[Pd(C2H8N2)(OH)(H2O)]⁺(aq), square planar, singlet, ligand bound by 2 amine N; ligand, in any protonation state: ethylenediamine by B3LYP-D4/C-PCM with no outer waters → d_min(Pd–Namine) 2.032 Å, longest Pd–N bond to the ligand's amino group 2.074 Å, Pd–OH bond length 1.997 Å, Pd–O(water) bond distance 2.112 Å